Within HSE06 with spin-orbit coupling, BiTlO2 [P2] is found to have a VBM spin splitting (HSE06) of 18 meV and a valley splitting at the valence band maximum (HSE06) of 18 meV.